DFT results

Compound, Space group, Case, Functional, Average volume per atom [A^3/atom]
Zr4TiMg5, P4/mmm, +1% (001) biaxial strain, PET-OMAD-S (machine-learned potential), 20.6
ZrIr2Pt, P4/mmm, -, LAK, 16.2